Computed values

C2MgN2Se2 [P21/c, No. 14] by HSE06+D3(BJ) → electron effective mass 1.25 m_e
Mg2GaAl3O8 [R3m, No. 160] by mBJ → electron effective mass 0.43 m_e
Al2Se3 [I41md] by DFT (r2SCAN) → electron effective mass 0.35 m_e
C18H10Cl2O2S2 [P-1] by TASK (remark: doubtful) → electron effective mass 5.88 m_e